First-principles data

compound, case, functional, remark, result
Al on Ga's site with added H near the interface of amorphous Al2O3 on β-Ga2O3(-201), site 7.0 Å deep in the β-Ga2O3 layer from interface 1, HSE06, one site in one model; its depth differs with its charge; not checked against measurements, binding energy (positive if bound) relative to a free H atom (Fermi level at the VBM of β-Ga2O3) 5.32 eV; binding energy (positive if bound) relative to a free H atom (Fermi level at mid-gap of β-Ga2O3) 3.22 eV; binding energy (positive if bound) relative to a free H atom (Fermi level at the CBM of β-Ga2O3) 1.13 eV
B on Si's site with added H near the interface of pseudomorphic Si0.75Ge0.25 on Si(001), 3.4 Å into the Si0.75Ge0.25 from interface 1, HISS, one site in one model; the passivant doesn't stay bonded at the defect; its rebonding leaves an atom further out short of a bond; not checked against measurements, binding energy (positive if bound) relative to a free H atom (charge -1 before and after) 0.30 eV
V_O + H near the interface of o-Hf0.5Zr0.5O2(100) on amorphous SiO2, 5.7 Å from interface 1 on the amorphous SiO2 side, HISS, one site in one model; includes a wider rearrangement of the stack; the passivant doesn't stay bonded at the defect; its depth differs with its charge; not checked against measurements, binding energy (positive if bound) relative to a free H atom (charge +2 before and after) 0.72 eV
N on Si's site with added H near the interface of nitrided SiO2 on Si(001), distance from interface 1 into the Si: 2.6 Å, r²SCAN, one site in one model; includes a wider rearrangement of the stack; the passivant doesn't stay bonded at the defect; not checked against measurements, binding energy (positive if bound) relative to a free H atom (charge 0 before and after) 3.70 eV; binding energy (positive if bound) relative to a free H atom (Fermi level at the VBM of Si) 3.92 eV; binding energy (positive if bound) relative to a free H atom (Fermi level at mid-gap of Si) 3.59 eV
substitutional nitrogen (N_O) with additional hydrogen near the a-Al2O3/a-InGaZn4O7 heterointerface, 0.3 Å from interface 1 on the amorphous Al2O3 side, HISS, one site in one model; includes a wider rearrangement of the stack; not checked against measurements, binding energy (positive if bound) relative to a free H atom (charge +3 before and after) 4.51 eV; binding energy (positive if bound) relative to a free H atom (charge +2 before and after) 3.79 eV; binding energy (positive if bound) relative to a free H atom (charge 0 before and after) 4.56 eV; binding energy (positive if bound) relative to a free H atom (Fermi level at mid-gap of amorphous InGaZn4O7) 4.54 eV
"Ga DB (N_3 back-bonds) with added H, SiO2 on polar Al0.25Ga0.75N, near-interface", "in Al0.25Ga0.75N, 0.6 Å from the metal-polar Al0.25Ga0.75N(0001)/SiO2 interface (no. 1)", HSE06, one site in one model; a lower structure may be missing; not checked against measurements, binding energy (positive if bound) relative to a free H atom (Fermi level at mid-gap of Al0.25Ga0.75N) 2.11 eV; binding energy (positive if bound) relative to a free H atom (Fermi level at the CBM of Al0.25Ga0.75N) 3.33 eV
substitutional carbon (C_O) with additional hydrogen near the a-Al2O3/a-InGa3Zn2O8 heterointerface, 1.0 Å from interface 1 on the amorphous InGa3Zn2O8 side, r²SCAN, one site in one model; a nearby site is lower; a lower state of another sort isn't counted; includes a wider rearrangement of the stack; an unsure charge correction; the passivant doesn't stay bonded at the defect; not checked against measurements, binding energy (positive if bound) relative to a free H atom (charge +4 before and after) 2.70 eV
(V_As + H) near the interface of cation-terminated In0.5Ga0.5As(001) with overlying Al2O3, "depth 2.0 Å in In0.5Ga0.5As from interface 1, upper cation-terminated In0.5Ga0.5As(001)/Al2O3 interface", HSE06, one site in one model; includes a wider rearrangement of the stack; not checked against measurements, binding energy (positive if bound) relative to a free H atom (charge 0 before and after) 2.52 eV; binding energy (positive if bound) relative to a free H atom (Fermi level at mid-gap of In0.5Ga0.5As) 2.07 eV; binding energy (positive if bound) relative to a free H atom (Fermi level at the CBM of In0.5Ga0.5As) 2.33 eV